Ge2Te3 (space group P-31m) by r²SCAN+rVV10 => max. phonon frequency 271 1/cm, mean vibrational frequency 114 1/cm, equivalent Debye temperature for the first phonon frequency moment 218 K, maximum phonon gap 37 1/cm, zero-point vibrational energy (ZPVE) 21.2 meV/atom, c_v at 298 K 0.229 J g⁻¹ K⁻¹
hexagonal As1 O4 Tl3 (space group P63) by DFT-r2SCAN => max. phonon frequency 811 1/cm, frequency of the highest longitudinal optical (LO) mode at the Γ point 811 1/cm, mean vibrational frequency 260 1/cm, equivalent Debye temperature for the first phonon frequency moment 499 K, maximum phonon gap 288 1/cm, zero-point vibrational energy (ZPVE) 48.4 meV/atom
NaMnCl3 (space group R-3) by r²SCAN+U => max. phonon frequency 275 1/cm, frequency of the highest longitudinal optical (LO) mode at the Γ point 275 1/cm, mean vibrational frequency 153 1/cm, equivalent Debye temperature for the first phonon frequency moment 294 K, maximum phonon gap 0 1/cm, zero-point vibrational energy (ZPVE) 28.5 meV/atom
cubic ordered Ga0.875Al0.125Sb (space group F-43m) by r²SCAN+rVV10 => max. phonon frequency 324 1/cm, frequency of the highest longitudinal optical (LO) mode at the Γ point 324 1/cm, mean vibrational frequency 154 1/cm, equivalent Debye temperature for the first phonon frequency moment 296 K, maximum phonon gap 78 1/cm, zero-point vibrational energy (ZPVE) 28.7 meV/atom
monoclinic Ag1 O6 Sb1 Sr2 (space group P21/c) by DFT-r2SCAN => max. phonon frequency 734 1/cm, frequency of the highest longitudinal optical (LO) mode at the Γ point 713 1/cm, mean vibrational frequency 318 1/cm, equivalent Debye temperature for the first phonon frequency moment 610 K, maximum phonon gap 57 1/cm, zero-point vibrational energy (ZPVE) 59.2 meV/atom
orthorhombic O6 Te1 Y2 (space group P212121) by DFT-r2SCAN => max. phonon frequency 767 1/cm, frequency of the highest longitudinal optical (LO) mode at the Γ point 767 1/cm, mean vibrational frequency 370 1/cm, equivalent Debye temperature for the first phonon frequency moment 710 K, maximum phonon gap 0 1/cm, zero-point vibrational energy (ZPVE) 68.8 meV/atom
orthorhombic Ge4 La3 Ni4 (space group Immm) by DFT-r2SCAN => max. phonon frequency 254 1/cm, mean vibrational frequency 138 1/cm, equivalent Debye temperature for the first phonon frequency moment 264 K, maximum phonon gap 0 1/cm, zero-point vibrational energy (ZPVE) 25.6 meV/atom, c_v at 298 K 0.279 J g⁻¹ K⁻¹
monoclinic Ni2 O14 P4 Si1 (space group C2/c) by r²SCAN+U => max. phonon frequency 1313 1/cm, frequency of the highest longitudinal optical (LO) mode at the Γ point 1313 1/cm, mean vibrational frequency 534 1/cm, equivalent Debye temperature for the first phonon frequency moment 1024 K, maximum phonon gap 164 1/cm, zero-point vibrational energy (ZPVE) 99.3 meV/atom
orthorhombic P10 Zn7 (space group Fdd2) by DFT-r2SCAN => max. phonon frequency 497 1/cm, mean vibrational frequency 234 1/cm, equivalent Debye temperature for the first phonon frequency moment 448 K, maximum phonon gap 66 1/cm, zero-point vibrational energy (ZPVE) 43.5 meV/atom, c_v at 298 K 0.486 J g⁻¹ K⁻¹
LaAsP4 (space group P21/m) by DFT-r2SCAN (remark: may be too low, without LO-TO splitting) => max. phonon frequency 485 1/cm
rhombohedral Co3 Fe3 Si2 (space group R3m) by DFT-r2SCAN => max. phonon frequency 373 1/cm, mean vibrational frequency 259 1/cm, equivalent Debye temperature for the first phonon frequency moment 497 K, maximum phonon gap 18 1/cm, zero-point vibrational energy (ZPVE) 48.2 meV/atom, c_v at 298 K 0.435 J g⁻¹ K⁻¹
hexagonal Pd2Si by DFT-r2SCAN => max. phonon frequency 410 1/cm, mean vibrational frequency 183 1/cm, equivalent Debye temperature for the first phonon frequency moment 352 K, maximum phonon gap 59 1/cm, zero-point vibrational energy (ZPVE) 34.1 meV/atom, c_v at 298 K 0.287 J g⁻¹ K⁻¹; vs experiment: Debye temperature = 337 K (calorimetric, low-temperature specific heat)
CsVN2 (space group Fd-3m) by DFT-r2SCAN => max. phonon frequency 1036 1/cm, mean vibrational frequency 331 1/cm, equivalent Debye temperature for the first phonon frequency moment 634 K, maximum phonon gap 210 1/cm, zero-point vibrational energy (ZPVE) 61.5 meV/atom, c_v at 298 K 0.370 J g⁻¹ K⁻¹
monoclinic Cs2 S3 Si1 (space group C2/m) by r²SCAN+rVV10 => max. phonon frequency 618 1/cm, frequency of the highest longitudinal optical (LO) mode at the Γ point 618 1/cm, mean vibrational frequency 194 1/cm, equivalent Debye temperature for the first phonon frequency moment 371 K, maximum phonon gap 95 1/cm, zero-point vibrational energy (ZPVE) 36.0 meV/atom
cubic Hf1 Sn1 (space group P213) by DFT-r2SCAN => max. phonon frequency 191 1/cm
trigonal Eu1 Li2 O4 Si1 (space group P3121) by DFT-r2SCAN (remark: may be too low, without LO-TO splitting) => max. phonon frequency 949 1/cm